compound & space group & case & theory & result \\
\hline
NbMo2Si6 (niobium molybdenum silicide) & No. 21 & +2% isotropic strain within the (001) plane & rMS-RPBEl & theoretical energy gap 0.0 eV \\
intermetallic TaRuIrAl & No. 47 & - & DFT-HSE06 & DOS within ~0.2 eV of EF 0.344 states/eV per atom; average Fermi velocity 6.086 10⁵ m/s \\